crystal; symmetry; functional; V/N [Å3/atom]
LaIn3B4O12; R32, No. 155; DFT-r2SCAN; 12
BiCe7O16; Fm-3m, No. 225; DFT-r2SCAN; 13
KCaBiF6; Cmcm; DFT-r2SCAN; 15
SiB12C2; Cm, No. 8; DFT-r2SCAN; 8
AlZn2MgLiSe5; P3m1, No. 156; DFT-r2SCAN; 23
Cu2Sr8Li2NaSi4Cl5; R-3m, No. 166; HSEsol; 25
NiPS3; C2/m; r²SCAN+rVV10; 18
langasite-type strontium gallium germanate; -; DFT-r2SCAN; 13
W5B6; P63/mmc; DFT-r2SCAN; 11
Ag21Cu3Si7BO32; R3; DFT-r2SCAN; 13
Zr2CeC2N; P4/nmm, No. 129; DFT-PBEsol; 14
Rh2Ni9O12; C2/m, No. 12; r²SCAN+U; 10
AlPoAt; Pnma, No. 62; r²SCAN+rVV10; 38
Mg23SnN16; P1; r²SCANh; 12
CsLiB2C14; Amm2; DFT-PBEsol; 12
SnPdPr2O7; Imma, No. 74; DFT-r2SCAN; 13
SrB5C2N2H3; Cm; DFT-HSE06; 9
Sn2Zr6ScN6; R-3m, No. 166; DFT-r2SCAN; 14
Sc4Bi8Lu3PbTe24; R3m, No. 160; r²SCAN+rVV10; 33
Ac3BaSbTe3; P4/mmm, No. 123; r²SCAN+rVV10; 39
alpha'-strontium orthosilicate; -; DFT-r2SCAN; 14
NaSr6O6F; P1; DFT-PBEsol; 17
IrSn15Ti4O39F; P1, No. 1; r²SCANh; 12
Zr3Y2CsN6; P-3m1, No. 164; r²SCAN+rVV10; 15